DFT results

r2SCAN+rVV10 run on 3-hexyne adsorbed on bare Co(0001), 0.68 intact molecules per nm² finished: net charge of the adsorbed species by Bader partitioning = -0.74 e, ΔΦ = -0.67 eV, magnitude of the net Hirshfeld spin moment on the adsorbate = 0.11 μB
GGA-PBEsol run on hydroxylated monoclinic HfO2(-111), with 2.3 terminal OH and 2.3 bridging OH per nm², band of the bend of OH bonded to two Hf (mixed with the Hf-O stretch of OH bonded to two Hf; the 5th highest in wavenumber of 5 such; one mode per cell) at the reacting site after the step O-HfCl3* + H2O → O-HfCl2(OH)* + HCl (earlier: HfCl4 binds at O-H and loses Cl as HCl), 1.3 nm² cell (remark: such values missed their lab check in r2SCAN+rVV10; the product may have lower forms) finished: ν̃_harm = 464 cm-1
rev-vdW-DF2 run on substitutional N at the Ni site 1.4 Å below the Al-terminated NiAl(100) surface, N displaced from the lattice site after relaxation (remark: this method missed its lab check on pure metals; the clean slab may be magnetic) finished: N-for-Ni substitutional energy with μ(N) = E(NH3, gas) − (3/2)E(H2, gas) and μ(Ni) = E(FM bulk Ni) per atom = -0.20 eV
r2SCAN on r2SCAN+rVV10 geometries run on bare W(110), surface W atom (bonded to 10 W, and to N and Si of the adsorbate; 0.1 Å above the adsorbate-free surface's top heavy atom) beside reacted SiH3(NiPr2) (split into C6H16NSi (on W) and H (on W)), coverage 0.88 per nm² (remark: other products may be lower) finished: ground-state QTAIM charge of W = 0.34 e, atoms-in-molecules (AIM) charge on W with the core vacancy present and its charge counted = -0.27 e
r2SCAN+rVV10 run on isolated Ti_ad on θ-TaN(0001) (clean, Ta termination) (remark: this method missed its lab check on barriers; the program warned about an electronic state; the slab's magnetism may be an artefact) finished: Ed (hopping, easiest direction) = 0.201 eV
LAK on r2SCAN geometries run on amorphous In-Ga oxide (In:Ga = 1:1), O atom (of a hydroxyl; neighbours Ga at 1.87 Å (which has 4 O), Ga at 2.22 Å (4 O), In at 2.36 Å (6 O); H at 0.987 Å; 0.99 Å from the defect) at interstitial H (charge -1; as a hydroxyl; nearest metals Ga at 2.4 Å, Ga at 2.5 Å, In at 2.7 Å, In at 2.7 Å and Ga at 2.7 Å) (remark: such values missed their lab check; a learned potential made the glass; metals trap two of the electrons, and in HSE06 such forms are almost never as stable as charge +1; includes a lasting rearrangement of the glass) finished: nuclear quadrupole coupling constant C_Q of ¹⁷O = -5.23 MHz, electric-field-gradient (EFG) asymmetry η = 0.31
transition-state theory on RPBE//r2SCAN+rVV10 run on clean Si(001)-(2×1) surface, reaction Sn (second layer) + Si (top layer) → Sn (top layer) + Si (second layer) (direct exchange between the top two layers; the two bonded atoms swap places directly, with no adatom or vacancy to help), in-plane supercell area 2.36 nm² (remark: not checked against measurements; a bare dimer is flat rather than buckled in some state; its electronic state is in doubt) finished: decadic logarithm of the kinetic constant for passing over the barrier, k in s⁻¹, at 400 °C = 6.9, decadic logarithm of the kinetic constant for passing over the barrier, k in s⁻¹, at 600 °C = 8.4, decadic logarithm of the kinetic constant for passing over the barrier, k in s⁻¹, at 800 °C = 9.3, decadic logarithm of the kinetic constant for passing over the barrier, k in s⁻¹, at 1000 °C = 10.0
HSE06 + Boltzmann transport with a constant relaxation time run on Rh7Lu4Ge6 (Im-3m), geometry optimized at the r²SCAN level (remark: the same calculation in r2SCAN missed its lab check on Hall coefficients for a constant mean free path; the mean Hall coefficient's sign depends on the scattering that is assumed) finished: ordinary Hall coefficient for ωcτ ≪ 1 at 295 K (RH < 0 for electrons) = -0.631 ×10⁻¹⁰ m³/C
PBEsol on r2SCAN geometries run on V on Ta's site in amorphous Ta4N5, mean over sites (remark: not checked against measurements; a learned potential made the glass; sites were chosen for an easy hop of the host's atom) finished: energy barrier for hopping into an adjacent Ta vacancy = 0.76 eV
r²SCAN run on wurtzite GaN (P63mc), Ga on N's site, in its lowest form at each charge (remark: not checked against measurements) finished: lowest principal value of the defect elastic dipole, q = -1, Fermi energy at the valence-band maximum (expansion positive) = 17.9 eV, intermediate principal value of the elastic dipole tensor (positive = expansive) for charge state -1, Fermi level at the VBM = 24.9 eV, P_max(q = -1, EF = E_VBM), largest eigenvalue of the elastic dipole tensor (positive = expansion) = 29.4 eV
ωB97M-V//ωB97X-D3(BJ) run on dissociative electron capture by gaseous CFClI2 to give CFI2⁻ and atomic chlorine (remark: not checked against measurements) finished: 0 K thermochemical limit for the reaction = 0.70 eV
LAK on r2SCAN geometries run on InGaZnO4 (amorphous), In atom (bonded to 5 O at 2.04 to 2.19 Å), quenched structure 1, no defects (remark: such values missed their lab check, which had only other elements; a learned potential made the glass) finished: C_Q (e²qQ/h) of ¹¹⁵In = 319 MHz
ωB97X-D3(BJ) run on gaseous ScCl3(OH2), name: aquatrichloroscandium finished: ZPVE = 0.779 eV, minimum harmonic frequency ω_min = 68 cm-1, highest harmonic vibrational frequency = 3896 cm-1
HSE06 ΔSCF on r2SCAN+rVV10 geometries run on low-cristobalite SiO2 (101) facet terminated by single silanols at 4.9/nm², N atom (in C6H19N3Sb; bonded to H, 2 C and Sb) of reacted Sb(NMe2)3 (turned into C6H19N3Sb (with H from the slab, on O)), adsorption density 0.61 nm⁻² (remark: not checked against measurements; other products may be lower; less sure, as electrons probably drifted into a level that the hole pulls down) finished: core-level N 1s binding-energy shift (relative to N bonded to 2 C and Sb in gaseous Sb(NMe2)3) = 2.53 eV
binary-encounter-Bethe (BEB) theory on Hartree-Fock orbitals with an ωB97M-V threshold run on gaseous MoF3Cl3, name: trichlorotrifluoromolybdenum (remark: not checked against measurements; Hartree-Fock's electronic state may differ from DFT's) finished: total ionisation cross section σ_ion for 12 eV electrons = 0.0253 Å², total ionisation cross section σ_ion for 15 eV electrons = 0.686 Å², total ionisation cross section σ_ion for 20 eV electrons = 3.18 Å², total ionisation cross section σ_ion for 30 eV electrons = 7.84 Å², total ionisation cross section σ_ion for 50 eV electrons = 12.4 Å², total ionisation cross section σ_ion for 70 eV electrons = 13.8 Å²
GGA-PBEsol run on Cu2Al3 (P-3m1), off-center C on Cu's site (remark: not checked against measurements; may depend on the cell's size) finished: ΔEf relative to the most stable C site (Cu-rich limit set by E_f = 0 for a native defect) = 0.00 eV, ΔEf relative to the most stable C site (Al-rich limit set by E_f = 0 for a native defect) = 0.00 eV, ΔEf relative to the most stable C site (midpoint chemical potentials) = 0.00 eV